[r2SCAN meta-GGA] NiRhSnY (F-43m): interband ε2 (0.5 eV) = 74, interband ε2 (0.75 eV) = 32, interband ε2 (1 eV) = 21, interband ε2 (1.25 eV) = 23, interband ε2 (1.5 eV) = 19, interband ε2 (2 eV) = 16
[r2SCAN meta-GGA] Al4Au3La (P4/mmm): interband ε2 (3 eV) = 13, interband ε2 (5 eV) = 7.5
[r2SCAN meta-GGA] NbNi5Sn5Zr4 (R3m): colour CIELAB (L*) = 76, colour CIELAB (a*) = 1, colour CIELAB (b*) = 1, colour CIELAB (C*) = 1
[r2SCAN meta-GGA] Ru6V5Zn (Cmmm): net moment = 0.18 μB/atom
[r²SCAN+rVV10] Cs2ZnSiS4 (Fddd): electron mass (along a) = 0.78 m_e, electron mass (along c) = 0.82 m_e, electron mass (along b) = 0.82 m_e
[r²SCAN+rVV10] Cl4CsInK2 (P2/m): distance to the next valence band = 1.26 eV
[r²SCAN+rVV10 shifted to the HSE06 gap] HgINO3 (Pnma): refractive index at 589 nm (along a) = 2.11, refractive index at 589 nm (along b) = 1.94, refractive index at 589 nm (along c) = 2.10
[r2SCAN meta-GGA] B2Na3O6Pr (P2_1/c): elastic constant (C46) = -6.3 GPa
[r2SCAN meta-GGA] P2Ru2Yb (I4/mmm): mean Bader basin volume (Yb) = 14.6 Å³, mean Bader basin volume (Ru) = 16.1 Å³, mean Bader basin volume (P) = 15.5 Å³
[r²SCAN+rVV10] AuI3Te (P1): energy above hull = 91 meV/atom, cohesive energy = 2.16 eV/atom, density = 6.09 g/cm³, formation energy with spin-orbit coupling = -0.001 eV/atom
[r2SCAN meta-GGA] BaNi2S3 (P4_12_12): mean Bader charge (Ba) = 1.48 e, mean Bader charge (Ni) = 0.50 e, mean Bader charge (S) = -0.82 e
[r²SCAN+rVV10] Se4SiSn2 (P2_1/m): energy above hull = 43 meV/atom, cohesive energy = 3.67 eV/atom, density = 5.09 g/cm³, formation energy with spin-orbit coupling = -0.439 eV/atom
[r2SCAN meta-GGA] AgCuZn2 (P4/mmm): states at the Fermi level = 0.22 per eV per atom
[r2SCAN meta-GGA] BaBe2Si2O7 (Pmn21): bulk over shear modulus = 1.33, longitudinal sound speed = 6.82 km/s, transverse sound speed = 4.18 km/s, mean sound speed = 4.61 km/s, Debye temperature = 615 K, minimum lattice thermal conductivity = 1.7 W/(m K)
[r²SCAN+U] As2CuMn2O8 (P-1): Neel temperature = 60 K, mean field temperature = 119 K, Curie Weiss temperature = -53 K, magnon bandwidth = 88 meV, fastest magnon speed = 2.0 km/s, slowest magnon speed = 0.26 km/s
[r2SCAN meta-GGA] CoFe6Pt12 (R-3): plasma frequency = 3.93 eV, rms Fermi velocity = 3.47 ×10⁵ m/s, resistivity times mean free path = 15.4 ×10⁻¹⁶ Ω m², lowest plasma frequency = 3.84 eV, highest plasma frequency = 3.97 eV, resistivity times mean free path along best axis = 15.4 ×10⁻¹⁶ Ω m²